Simulation summary

Calculations on the gas-phase dissociative ionization e⁻ + RuCpH(CO) → RuH(CO)⁺ + Cp + 2 e⁻ with B2GP-PLYP-D3(BJ)//ωB97X-D3(BJ) (remark: not checked against measurements) yield an Eth (thermochemical, 0 K) of 12.19 eV.
With harmonic transition-state theory on optB88-vdW//rev-vdW-DF2, we obtain for dissociation of adsorbed SiFI2 into SiFI* and I* on Si-terminated TaSi2(10-12) (remark: the same calculation in rev-vdW-DF2 missed its lab check on barriers) a log₁₀ of the forward rate constant kf (s⁻¹) at 200 °C of 11.5, a log₁₀ of the forward rate constant kf (s⁻¹) at 300 °C of 11.7 and a log₁₀ of the forward rate constant kf (s⁻¹) at 400 °C of 11.8.
With r2SCAN+rVV10, we obtain for a 4-atom Au cluster on the bare GaN(10-10) surface (lowest form found, unreacted with the surface) (remark: this method missed its lab check; a larger cell may hold a lower, longer shape) an Eb = [n E_adatom/slab − E_cluster/slab − (n − 1) E_slab]/n of 0.74 eV, a binding energy of one atom to the rest of the adsorbed cluster, relative to an isolated adatom (positive if bound) of 1.06 eV, a per-atom energy with the bulk metal as zero of 0.79 eV, a cohesive energy per atom of the adsorbed cluster, including its bonding to the surface, vs. free atoms (positive = bound) of 3.03 eV and an energy required to break up into separate 2- and 2-atom clusters on the surface of 0.54 eV.
With rev-vdW-DF2, we obtain for cyclo[CCH(O)CH2CH2CHCH] adsorbed on Ru(10-11) (remark: this method missed its lab check) a ΔEf (vs. H2O(g), CH4(g), H2(g)) of 4.47 eV.
Calculations on the formation of neutral [Co(OH)2(H2O)4] and H⁺ from the [Co(OH)(H2O)5]⁺ cation in water with ωB97M-V/C-PCM//B3LYP-D4 with no outer waters and a literature proton hydration energy (remark: the same calculation in ωB97M-V/SMD missed its lab check) yield a pKa (25 °C) of 11.9.
Calculations on the dissociation of adsorbed N2H4 into adsorbed NH2NH and H on Mo(110) with 1.7 preadsorbed Cp ligands per nm² (1.75 nm² cell) with rev-vdW-DF2 yield a nitrogen-hydrogen distance in the activated complex (bond being broken) of 1.30 Å, a modulus of the imaginary harmonic frequency of the transition structure on a rigid slab of 1176 1/cm, a net QTAIM charge on the adsorbate in the transition state of -0.35 e and a change in forward activation energy on including zero-point energy of -0.17 eV.
With r2SCAN+rVV10 + harmonic transition-state theory on rescaled r2SCAN geometries and vibrations, we obtain for interstitial S (S_i) diffusion in copper (Fm-3m) (under 1 bar of S2, as if the solution stayed dilute and no compound formed) (remark: not checked against measurements; the small cell strains the saddle, raising its energy) a common logarithm of the permeability coefficient in atoms per metre per second at 100 °C of -19.3, a common logarithm of the permeability coefficient in atoms per metre per second at 400 °C of -2.7 and a common logarithm of the permeability coefficient in atoms per metre per second at 800 °C of 5.1.
With r2SCAN+rVV10//rev-vdW-DF2, we obtain for SiHI2(ads) on the mixed Mo–Si termination of tetragonal MoSi2(110) (remark: the same calculation in rev-vdW-DF2 missed its lab check; some starts fell apart, so it may be short-lived) a ΔEf (vs. HI(g), SiH4(g), H2(g)) of -3.90 eV.
With transition-state theory on rev-vdW-DF2 on r2SCAN+rVV10 geometries, we obtain for one HF molecule in low-density non-crystalline SiO2 (remark: not checked against measurements; the glass is a bond-switching model; uncertain by an order of magnitude or more; a real film may be far more permeable; in some cells one of the path's saddles is unconfirmed, so the barrier may be too low, or a lower path may be missing) a log10 P (P in mol m⁻¹ s⁻¹ Pa⁻¹, dilute gas, 200 °C, median of 5 cells) of -12.9, a log10 P (P in mol m⁻¹ s⁻¹ Pa⁻¹, dilute gas, 400 °C, median of 5 cells) of -13.2 and a log10 P (P in mol m⁻¹ s⁻¹ Pa⁻¹, dilute gas, 900 °C, median of 5 cells) of -13.4.
With DFT (r2SCAN), we obtain for Hf3Cu4Ge2 (P-62m) a length of lattice vector a of 6.338 Å and a cell parameter along the c axis of 3.980 Å.
Calculations on the Fe interstitial in sinoite (disilicon dinitride oxide) with DD-RSH-CAM (remark: a lower state may be missing; less sure for a partly filled d or f shell; a charge may not be stable; the host's gap may be too wide; this method missed its lab check) yield an ε(2−/3−) − Ev of 8.07 eV and an Ec − ε(2−/3−) of 0.04 eV.
With RPBE//rev-vdW-DF2, we obtain for Al(N(CH3)2)2(acac) adsorbed on Al/Co-terminated CoAl(110) (acac: acetylacetonate) (remark: the same calculation in rev-vdW-DF2 missed its lab check) an energy of adsorption (negative = exothermic) of 0.32 eV and a formation energy relative to Al(s), CH4(g), H2O(g), NH3(g) and H2(g) of 9.19 eV.